{"formula": "4H-carborundum", "case": "Mg_Si-Si_C complex, 4H polytype, charge +3, Cs symmetry, local vibrational mode: the 4th highest of 4, mostly of atoms other than the defect's Si, in a phonon gap", "xc": "r2SCAN", "kinetic energy fraction of the mode localized on a C neighbor at 1.83 Å from the defect Si": 0.23, "kinetic energy fraction of the mode localized on a C neighbor at 1.82 Å from the defect Si": 0.23, "kinetic energy fraction of the mode localized on a C neighbor at 1.97 Å from the defect Si": 0.13, "fractional contribution to the mode's kinetic energy from one Si neighbor 2.44 Å from the defect Si (top contributor of 2 such neighbors)": 0.04, "fractional contribution to the mode kinetic energy from the lesser contributor of 2 silicon atoms 2.44 Å from the defect's silicon": 0.04, "kinetic energy fraction of the mode localized on a Mg neighbor at 2.38 Å from the defect Si": 0.04}
{"formula": "HfO2", "sg": "Pca21", "case": "Si on Hf's site next to interstitial O, charge +2, at a 3-fold site of O, C1 symmetry, local vibrational mode: the 3rd highest of 4", "xc": "r2SCAN", "proportion of the vibrational mode's kinetic energy carried by an O neighbour 1.66 Å away from the Si of the defect (greater share of 2 such neighbours)": 0.30, "mode kinetic energy fraction on O at 1.66 Å from the defect Si atom (lower value of 2 such neighbors)": 0.23, "mode kinetic energy fraction on the defect Si": 0.21, "fraction of the mode's kinetic energy on one O atom 1.46 Å from the defect O atom": 0.07, "mode kinetic-energy fraction on the defect's O with the smaller nearest O-O separation": 0.06, "fraction of the mode's kinetic energy on one O atom 1.72 Å from the defect Si atom": 0.05}
{"formula": "hexagonal gallium mononitride", "case": "Ca_Ga-F_i complex, charge -1, C1 symmetry, local vibrational mode: the 4th highest of 9, mostly of atoms other than the defect's F, in a phonon gap", "xc": "r2SCAN", "fraction of the mode's kinetic energy on one N atom 2.42 Å from the defect F atom": 0.73, "kinetic energy fraction of the mode localized on a Ga neighbor at 2.01 Å from the defect F": 0.04, "kinetic energy fraction of the mode localized on a Ga neighbor at 2.11 Å from the defect F": 0.03, "fraction of the mode's kinetic energy on one N atom 2.27 Å from the defect F atom": 0.02}
{"formula": "germanium-I", "case": "Ga_Ge-Li_i complex, at the measured lattice, charge 0, C3v symmetry, local vibrational mode: the highest of 2, mainly a stretch of Ga-Li", "xc": "r2SCAN", "mode kinetic energy fraction on the defect Li": 0.80, "kinetic energy fraction of the mode localized on a Ga neighbor at 2.49 Å from the defect Li": 0.12, "angular deviation from ⟨111⟩ of the motion of the lithium atom in the defect [degrees]": 2}
{"formula": "zinc-blende gallium monoarsenide", "case": "O_As-Sn_Ga complex, charge 0, C3v symmetry, local vibrational mode: the only one, 2-fold degenerate", "xc": "r2SCAN", "mode kinetic energy fraction on the defect O": 0.91, "squared amplitude of the normalized mass-weighted eigenvector on a Ga atom 2.00 Å from the defect O, largest of 3 such values": 0.03, "squared amplitude of the normalized mass-weighted eigenvector on a Ga atom 2.00 Å from the defect O, 2nd largest of 3 such values": 0.03, "kinetic energy fraction of the mode localised on the 3rd largest contributor of the 3 Ga neighbours at 2.00 Å from the defect O": 0.03}
{"formula": "zinc-blende indium monophosphide", "sg": "F-43m, cubic", "case": "O_P-O_P complex, charge 0, C2v symmetry, local vibrational mode: the 2nd highest of 5, shared by the defect's O and O", "xc": "r2SCAN", "KE(O)/KE(mode) for one of the defect's two O atoms": 0.51, "modal KE fraction on the other defect O": 0.41, "tilt of the oscillation direction away from ⟨111⟩ for one of the two O atoms of the defect complex [degrees]": 17}
{"formula": "zinc-blende ZnS", "case": "Al_Zn-H_i complex, charge 0, C3v symmetry, local vibrational mode: the 2nd highest of 5, a bend or wag of H across its bond to Al, 2-fold degenerate", "xc": "r2SCAN", "mode kinetic energy fraction on the defect H": 0.97}
{"formula": "wurtzite aluminium nitride", "case": "Be_Al-O_N complex, charge 0, Cs symmetry, local vibrational mode: the only one, in a phonon gap", "xc": "r2SCAN", "mode kinetic energy fraction on the defect O": 0.43, "fraction of the mode's kinetic energy on one Al atom 1.86 Å from the defect O atom": 0.08, "proportion of the vibrational mode's kinetic energy carried by an Al neighbour 1.85 Å away from the O of the defect (greater share of 2 such neighbours)": 0.06, "squared amplitude of the normalized mass-weighted eigenvector on a N atom close to the defect": 0.06, "mode kinetic energy fraction on Al at 1.85 Å from the defect O atom (lower value of 2 such neighbors)": 0.04, "tilt of the defect O atom's oscillation direction away from the c-axis [degrees]": 22}